Calculated properties

Task: estimate the Boltzmann equation in PET-MAD, on a structure that the potential relaxed and DFT didn't result for monoclinic CsGaS₃ [No. 9] (temperature: 300).
Answer: lattice thermal conductivity in its best direction at 300 K by the Boltzmann equation in a learned potential 0.61 W/(m K), mean lattice thermal conductivity with one isotope of each element at 300 K by the Boltzmann equation in a learned potential 0.39 W/(m K) and share of the heat-carrying phonons' scattering that is by four-phonon collisions at 300 K by the Boltzmann equation in a learned potential 19 %